DFT results

Q: What does GGA-PBEsol give for Rb2PdCdHgCl8 (Cm) (remark: doubtful: the cell and its end members may not have kept one structure)?
A: The enthalpy of mixing ΔH_mix from the C2/m end members Rb2PdHg2Cl8 and Rb2PdCd2Cl8 is 4.458 meV per atom.